First-principles data

Compound, System, Theory, Remark, Result
clean Ni(111), "ordered monolayer of the carboxylic acid C13H23F3O2 (R-COOH → RCOO* + ½ H2, R = 12,12,12-trifluorododecyl), 1-molecule cell, 4.81 molecules/nm²", r²SCAN+rVV10 on rev-vdW-DF2 geometries, this kind of calculation missed its lab check; such changes were mostly too negative, change in work function on coating 0.18 eV
hydroxylated alpha-phase Al2O3 (0001) with 15.3 × 10¹⁴ bridging OH groups per cm², "O atom (in C4H10AlO3; bonded to H, O and Al; donating an H bond to O) of the adsorbed product of the step O-AlEt2* + O3 → O-AlEt(CH2CH2-OOOH)* (earlier: AlEt3 monomer binds at O-H and loses Et as C2H6), at a coverage of 0.73/nm²", r²SCAN ΔSCF on r²SCAN+rVV10 geometries, "its lab check passed, but had no case like this; the product may have lower forms", initial-state part of the O 1s shift (relative to the substrate's own line) 3.49 eV
non-crystalline In–Ga–Zn oxide with [In]:[Ga]:[Zn] = 3:2:1, "Ga atom (neighbours O at 1.84, 1.85 and 1.87 Å; nearest metal In at 2.89 Å; 1.88 Å from the defect) with the most spin in its sphere at an O vacancy with one H 3.4 Å away (charge 0; as H on metal; the missing O was bonded to 2 In and 2 Ga; the metals nearest to the vacant site are Ga at 1.9 Å, In at 2.0 Å, Zn at 2.2 Å, Ga at 2.9 Å and Zn at 3.7 Å)", HSE06 on r²SCAN geometries, not checked against measurements; a learned potential made the glass; this method's Ga and In couplings were 30 to 70% too small in two measured radicals; the isotropic part lacks core polarization; this form is never the stable one in HSE06, isotropic ⁶⁹Ga hyperfine coupling 1390 MHz; principal ⁶⁹Ga hyperfine value (smallest in size) 1333 MHz; principal ⁶⁹Ga hyperfine value (middle in size) 1336 MHz; principal ⁶⁹Ga hyperfine value (largest in size) 1502 MHz
"CF3C(O)CHC(CF)O* → CF2C(O)CHC(CF)O* + F*, Al/Cu-terminated θ-CuAl2(101)", -, harmonic transition-state theory on RPBE//rev-vdW-DF2, -, "log10 of the forward rate constant in s⁻¹ (200 °C) 4.2; log10 of the forward rate constant in s⁻¹ (300 °C) 5.7; log10 of the forward rate constant in s⁻¹ (400 °C) 6.8; log10 of the backward rate constant in s⁻¹ (300 °C, per site at unit coverages) 1.9"